{"formula": "ordered Ga₀.₅Al₀.₅Sb", "sg": "Pmn2₁, no. 31", "xc": "LDA", "directionally averaged hole effective mass (harmonic mean) [m_e]": 0.137, "G_VRH [GPa]": 32.81, "Hill Young's modulus E_H [GPa]": 82.40, "Hill-averaged Poisson ratio": 0.256, "calculated Vickers hardness (empirical relation) [GPa]": 4.954, "experiment": "Ga0.5Al0.5Sb (alloy, F-43m): Knoop hardness 335 kgf/mm² (polycrystal)"}
{"formula": "intermetallic Ca₄Zn", "sg": "I4/mmm, no. 139", "case": "with the lattice vectors of Sr₄Zn", "xc": "MS-PBEl", "mean density of states in a window of roughly ±0.2 eV centred on E_F [states/eV per atom]": 1.059}
{"formula": "Sr₂Na₂NiO₂Se₂", "sg": "I4/mmm, no. 139", "xc": "PBEsol", "lowest optical phonon frequency at Γ (imaginary shown as negative) [cm-1]": 78.20}
{"formula": "Na₂LaScSeS₃", "sg": "Pm, no. 6", "xc": "AM05", "calculated energy band gap [eV]": 1.8}
{"formula": "intermetallic YCu₅", "sg": "F-43m, no. 216", "xc": "PBEsol", "resistivity ρ at 300 K [μΩ-cm]": 32}
{"formula": "Mg3Zn2Se5", "sg": "I-4m2", "xc": "PBEsol", "V/N [Å^3/atom]": 25}
{"formula": "K2CrH5", "sg": "P4/mmm", "xc": "HISS", "total magnetic moment per atom [μB per atom]": 0.0}
{"formula": "intermetallic Sc₂CoIn", "sg": "P4/mmm, no. 123", "xc": "HSE06", "V/N [Å^3/atom]": 20}